Relaxed structures from a DFT study of SiH2Cl2 adsorbed on bare InAs(110)

They can include metastable forms and reference structures, such as a clean host or a free molecule. Learned potentials proposed many of the starting structures, and made any amorphous part.

A slab (As30Cl2H2In30Si), relaxed in r2SCAN+rVV10 with the first 24 atoms held:
65
Lattice="12.9027 0 0 0 12.1648 0 0 0 30" pbc="T T F"
As 2.15 1.718 5.001
As 6.451 1.719 5
As 10.752 1.718 5.001
As 2.151 7.801 5
As 6.451 7.801 5
As 10.752 7.801 5
In 0 0.429 5.724
In 4.301 0.43 5.723
In 8.601 0.43 5.723
In 0 6.512 5.723
In 4.301 6.512 5.723
In 8.602 6.512 5.723
In 2.15 3.001 7.326
In 6.451 3 7.326
In 10.753 3.001 7.326
In 2.151 9.083 7.326
In 6.451 9.083 7.326
In 10.752 9.083 7.326
As 0 4.536 7.421
As 4.301 4.535 7.42
As 8.602 4.535 7.42
As 0 10.617 7.421
As 4.301 10.618 7.421
As 8.602 10.618 7.421
As 2.153 1.542 9.562
As 6.451 1.544 9.563
As 10.752 1.543 9.555
In 0.008 6.085 9.558
In 4.306 6.077 9.567
In 8.599 6.083 9.559
As 2.158 7.635 9.566
As 6.452 7.636 9.567
As 10.755 7.628 9.561
In 0 12.158 9.567
In 4.303 12.157 9.567
In 8.601 12.158 9.568
As 0.009 4.52 11.683
As 4.311 4.529 11.709
As 8.596 4.523 11.69
As 4.305 10.617 11.716
As 8.61 10.629 11.713
As 12.9 10.626 11.72
In 2.163 2.995 11.796
In 6.455 2.978 11.811
In 10.752 3 11.783
In 2.148 9.092 11.801
In 6.463 9.092 11.803
In 10.749 9.085 11.791
In 4.316 0.429 13.416
In 0.006 0.453 13.409
In 0.021 6.484 13.38
In 4.298 6.512 13.399
In 8.571 6.488 13.389
In 8.633 0.392 13.479
As 2.166 1.724 14.131
As 6.468 1.709 14.141
As 10.767 1.761 14.113
As 10.75 7.738 14.085
As 2.144 7.797 14.124
As 6.447 7.801 14.129
H 11.733 10.589 15.031
Cl 8.937 10.638 15.826
Si 10.953 10.457 16.277
H 11.137 9.193 17
Cl 11.478 11.999 17.507

A slab (As30Cl2H2In30Si), relaxed in r2SCAN+rVV10 with the first 24 atoms held:
65
Lattice="12.9027 0 0 0 12.1648 0 0 0 30" pbc="T T F"
As 2.15 1.718 5.001
As 6.451 1.719 5
As 10.752 1.718 5.001
As 2.151 7.801 5
As 6.451 7.801 5
As 10.752 7.801 5
In 0 0.429 5.724
In 4.301 0.43 5.723
In 8.601 0.43 5.723
In 0 6.512 5.723
In 4.301 6.512 5.723
In 8.602 6.512 5.723
In 2.15 3.001 7.326
In 6.451 3 7.326
In 10.753 3.001 7.326
In 2.151 9.083 7.326
In 6.451 9.083 7.326
In 10.752 9.083 7.326
As 0 4.536 7.421
As 4.301 4.535 7.42
As 8.602 4.535 7.42
As 0 10.617 7.421
As 4.301 10.618 7.421
As 8.602 10.618 7.421
As 2.15 1.54 9.553
As 6.452 1.542 9.563
As 10.75 1.543 9.562
In 4.305 6.088 9.556
In 8.601 6.079 9.565
In 12.897 6.089 9.557
As 2.15 7.635 9.568
As 6.454 7.638 9.566
As 10.748 7.638 9.566
In 4.301 12.156 9.568
In 8.601 12.157 9.566
In 12.901 12.156 9.567
As 4.312 4.526 11.682
As 8.6 4.533 11.708
As 12.889 4.527 11.682
As 0.006 10.626 11.716
As 4.292 10.626 11.718
As 8.6 10.618 11.716
In 2.149 3.018 11.763
In 6.456 2.989 11.801
In 10.745 2.99 11.8
In 2.149 9.082 11.812
In 6.443 9.092 11.803
In 10.758 9.092 11.803
In 0.01 0.421 13.44
In 4.284 0.423 13.442
In 8.599 0.43 13.414
In 4.309 6.489 13.383
In 8.601 6.516 13.397
In 12.893 6.49 13.383
As 6.448 1.718 14.133
As 10.751 1.719 14.132
As 2.146 1.776 14.089
As 2.15 7.749 14.114
As 6.444 7.794 14.124
As 10.757 7.794 14.124
Cl 0.425 10.653 15.856
Cl 3.825 10.669 15.887
Si 2.113 11.232 16.879
H 2.104 0.53 17.016
H 2.104 10.5 18.154

A slab (As30Cl2H2In30Si), relaxed in r2SCAN+rVV10 with the first 24 atoms held:
65
Lattice="12.9027 0 0 0 12.1648 0 0 0 30" pbc="T T F"
As 2.15 1.718 5.001
As 6.451 1.719 5
As 10.752 1.718 5.001
As 2.151 7.801 5
As 6.451 7.801 5
As 10.752 7.801 5
In 0 0.429 5.724
In 4.301 0.43 5.723
In 8.601 0.43 5.723
In 0 6.512 5.723
In 4.301 6.512 5.723
In 8.602 6.512 5.723
In 2.15 3.001 7.326
In 6.451 3 7.326
In 10.753 3.001 7.326
In 2.151 9.083 7.326
In 6.451 9.083 7.326
In 10.752 9.083 7.326
As 0 4.536 7.421
As 4.301 4.535 7.42
As 8.602 4.535 7.42
As 0 10.617 7.421
As 4.301 10.618 7.421
As 8.602 10.618 7.421
In 4.314 0.018 9.549
As 6.472 1.544 9.548
As 10.741 1.528 9.551
As 2.151 1.55 9.562
In 4.312 6.093 9.551
In 8.596 6.067 9.571
In 12.889 6.085 9.561
As 2.146 7.627 9.565
As 6.459 7.639 9.575
As 10.742 7.633 9.566
In 8.598 12.135 9.58
In 0.001 12.161 9.575
As 4.315 4.472 11.644
As 12.897 4.463 11.65
As 8.58 4.51 11.702
In 2.199 9.259 11.665
As 4.343 10.725 11.705
In 2.164 2.931 11.846
In 6.449 2.914 11.828
In 10.723 2.962 11.789
In 6.419 9.115 11.802
In 10.742 9.092 11.791
As 8.592 10.627 11.753
As 12.88 10.655 11.757
In 4.565 6.359 13.373
In 12.701 6.354 13.386
In 8.6 6.488 13.386
In 8.561 0.447 13.469
In 0.011 0.479 13.473
As 2.181 7.492 13.692
In 4.275 0.212 13.779
As 10.729 1.737 14.138
As 10.725 7.815 14.137
As 2.155 1.749 14.173
As 6.419 1.725 14.165
As 6.5 7.836 14.169
Cl 4.162 10.591 15.446
Si 1.92 8.319 15.869
H 1.228 9.621 15.921
Cl 0.608 6.925 16.712
H 3.148 8.225 16.671

A slab (As30Cl2H2In30Si), relaxed in r2SCAN+rVV10 with the first 24 atoms held:
65
Lattice="12.9027 0 0 0 12.1648 0 0 0 30" pbc="T T F"
As 2.15 1.718 5.001
As 6.451 1.719 5
As 10.752 1.718 5.001
As 2.151 7.801 5
As 6.451 7.801 5
As 10.752 7.801 5
In 0 0.429 5.724
In 4.301 0.43 5.723
In 8.601 0.43 5.723
In 0 6.512 5.723
In 4.301 6.512 5.723
In 8.602 6.512 5.723
In 2.15 3.001 7.326
In 6.451 3 7.326
In 10.753 3.001 7.326
In 2.151 9.083 7.326
In 6.451 9.083 7.326
In 10.752 9.083 7.326
As 0 4.536 7.421
As 4.301 4.535 7.42
As 8.602 4.535 7.42
As 0 10.617 7.421
As 4.301 10.618 7.421
As 8.602 10.618 7.421
As 2.147 1.546 9.563
As 6.449 1.544 9.556
As 10.753 1.542 9.561
In 0.002 6.079 9.566
In 4.296 6.083 9.559
In 8.608 6.085 9.557
As 2.15 7.637 9.567
As 6.452 7.629 9.562
As 10.756 7.636 9.566
In 0 12.157 9.566
In 4.297 12.16 9.566
In 8.6 12.159 9.567
As 0.006 4.531 11.708
As 4.292 4.526 11.691
As 8.606 4.523 11.683
As 0.001 10.619 11.716
As 4.305 10.631 11.711
As 8.595 10.626 11.722
In 2.15 2.982 11.81
In 6.447 3.002 11.783
In 10.76 2.997 11.795
In 2.158 9.093 11.803
In 6.444 9.087 11.792
In 10.747 9.093 11.8
In 0.01 0.431 13.415
In 8.603 0.457 13.407
In 4.268 6.492 13.391
In 8.618 6.487 13.381
In 12.896 6.512 13.398
In 4.323 0.394 13.476
As 2.161 1.713 14.139
As 10.763 1.726 14.13
As 6.46 1.762 14.112
As 6.446 7.744 14.088
As 2.141 7.801 14.129
As 10.743 7.798 14.124
H 7.374 10.618 15.068
Cl 4.56 10.628 15.793
Si 6.567 10.486 16.296
H 6.751 9.23 17.031
Cl 7.029 12.047 17.526
